Calculated properties

We ran r2SCAN on rescaled RPBE geometries on sulfur hopping between interstitial positions in cobalt (space group P6₃/mmc, hexagonal) (FM spin configuration) (remark: not checked against measurements; this functional tends to overestimate metals' moments) and found that its 3D migration energy barrier Em without zero-point correction is 0.90 eV and its activation energy for three-dimensional migration including RPBE zero-point energy is 0.89 eV.

We ran RPBE on rescaled r2SCAN geometries on boron hopping between interstitial positions in AlTa₂C (space group P6₃/mmc, hexagonal) (in its equilibrium configuration B kicks out a host C atom and occupies its site) (remark: not checked against measurements; the lowest interstitial has a host atom off its site, which may take a high barrier to reach; in the undisturbed crystal it would dissolve less, bind to vacancies more strongly and perhaps move faster; reaching this path from the most stable site may cost more) and found that its 3D migration energy barrier Em without zero-point correction is 4.20 eV and its activation energy for three-dimensional migration including r2SCAN zero-point energy is 4.17 eV.

We ran RPBE on rescaled r2SCAN geometries on bromine hopping between interstitial positions in titanium disilicide (space group Cmcm, orthorhombic) (in its equilibrium configuration Br kicks out a host Si atom and occupies its site) (remark: not checked against measurements; the lowest interstitial has a host atom off its site, which may take a high barrier to reach; the small cell strains the saddle, raising its energy; the barrier for three-dimensional diffusion is at rougher settings; one hop wasn't confirmed by a DFT saddle, so a barrier may be higher; a lower path may have been missed; reaching this path from the most stable site may cost more) and found that its 3D migration energy barrier Em without zero-point correction is 1.86 eV and its activation energy for three-dimensional migration including r2SCAN zero-point energy is 1.87 eV.

We ran RPBE on rescaled r2SCAN geometries on O migration by the interstitial mechanism in NiSi2 (space group Fm-3m) (remark: not checked against measurements) and found that its 3D migration energy barrier Em without zero-point correction is 0.86 eV and its activation energy for three-dimensional migration including r2SCAN zero-point energy is 0.82 eV.